{"formula": "h-boron nitride", "sg": "P63/mmc", "case": "C(B)-Mg(B), at the measured lattice, charge +1, spin 1/2, about C1 symmetry, nucleus: B with 3 N at 1.42 to 1.44 Å, 1.42 Å from the atom with the most spin", "xc": "hybrid DFT (HSE06)", "remark": "in a test radical the isotropic part was over 25% off the all-electron value", "isotropic component of the boron-11 hyperfine interaction [MHz]": -15.9, "¹¹B anisotropic hyperfine constant b (A∥ = a + 2b) [MHz]": 3.61}